Within DD-RSH-CAM, a Si-on-Bi substitution in α-dibismuth tritelluride is found to have a d$_{NN}$(Si–Te) at q = +1 of 2.57 angstrom, a magnitude of the Si displacement from its lattice site for defect charge +1 of 0.77 angstrom, a d$_{NN}$(Si–Te) at q = -1 of 2.76 angstrom and a magnitude of the Si displacement from its lattice site for defect charge -1 of 0.06 angstrom.